Within GGA-PBEsol, NiCuSi(110) surface (F-43m) (film thickness 3.8 Å) is found to have a work function Φ of 4.60 eV. Within GGA-PBEsol, ordered Ga0.5Al0.5Sb(010) surface (Cm) (film thickness 11.0 Å) is found to have a work function Φ of 4.32 eV. Within GGA-PBEsol, the (101) surface of LaNi2As2 (I4/mmm) (11.4 Å film) is found to have a work function Φ of 4.60 eV. Within GGA-PBEsol, ordered CoGe0.5Si0.5(001) surface (P21) (film thickness 9.1 Å) is found to have a work function Φ of 4.60 eV.